With PET-OMat-S+D3(BJ) (machine-learned potential), we obtain for Br substituting for Se in SbSeCl (space group P63mc) (1 in 18) a substitution energy of -0.54 eV.